Simulation summary

When TiTaC$_2$ (P2/m) is calculated with LDA, the formation energy is -0.92 eV per atom. We ran r2SCAN+rVV10 on SbVCl$_4$I$_4$ (Pmmm) (under +4.5% shear between [100] and [001]) and found that its density of states within about 0.2 eV of the Fermi level is 0.255 states/eV per atom, its spin polarisation near the Fermi level is 8.08 % and its largest spin moment on one atom is 1.179 μB. We ran PET-OMat-S (machine-learned potential) on CrFeN$_2$ (P$\bar{4}$m2) (remark: without LO-TO splitting) and found that its highest zone-center phonon is 551 cm⁻¹. We ran SevenNet-l3i5+D3(BJ) (machine-learned potential) on Hf3ZrO8 (P1) (remark: without LO-TO splitting) and found that its highest zone-center phonon is 744 cm⁻¹. We ran LDA on ZrAgZnC$_2$ (I$\bar{4}$m2) and found that its volume is 18.0 Å³ per atom. When rutile HfO2 (P42/mnm) is calculated with PBE (remark: doubtful: it includes the strain energy of another functional's geometry), the formation energy is -3.45 eV per atom. When HfO2 (phase not stated) is measured, the formation enthalpy is -271.5 kcal/mol, or -3.924 eV/atom (298 K). When Li$_2$AsPS$_6$ (Cm) ((100) biaxial strain, ε$_∥$ = +3%, ε$_⊥$ = 0) is calculated with GW (G₀W₀@PBE), the calculated smallest direct gap is 3.340 eV. We ran r²SCAN on InGaPAs (R3m) and found that its lowest optical phonon at the zone centre (negative if imaginary) is 63.26 cm⁻¹. We ran PBEsol on LiCuS (F$\bar{4}$3m) (under 8 GPa pressure) and found that its static dielectric constant is 9.7. We ran PBE on Mn$_2$CoNiSb$_2$ (R3m) (-0.8% biaxial strain parallel to (11$\bar{2}$0)) and found that its magnetic moment is 1.17 μB per atom. We ran PBEsol on Ru$_3$Rh (P$\bar{6}$m2) ((0001) biaxial strain, ε$_∥$ = -1.5%, ε$_⊥$ = 0) and found that its density of states within about 0.2 eV of the Fermi level is 0.812 states/eV per atom, its mean Fermi velocity is 5.665 10⁵ m/s, its energy relative to the unstrained cell is 16.07 meV/atom and its mean in-plane stress, positive in tension is -13.34 GPa. We ran MACE-MPA-0 (machine-learned potential) on SiGe (Imm2) and found that its bulk modulus is 78 GPa. We ran LDA on TaAlN$_2$ (P$\bar{3}$m1) (remark: doubtful: it includes the strain energy of another functional's geometry) and found that its formation energy is -1.32 eV per atom. When CdCuO$_2$ (R3m) is calculated with SevenNet-l3i5 (machine-learned potential), the elastic constant C44 is 11.49 GPa, the Poisson's ratio (Hill average) is 0.433, the longitudinal speed of sound in a polycrystal is 4.516 km/s, the transverse speed of sound in a polycrystal is 1.552 km/s and the elastic Debye temperature is 216.5 K. When Sc$_2$CO (P$\bar{6}$m2) is calculated with SevenNet-0 (machine-learned potential), the volume is 14.5 Å³ per atom. We ran PBEsol on Pb$_2$TiTaO$_6$ (P4/mmm) and found that its volume is 12.7 Å³ per atom.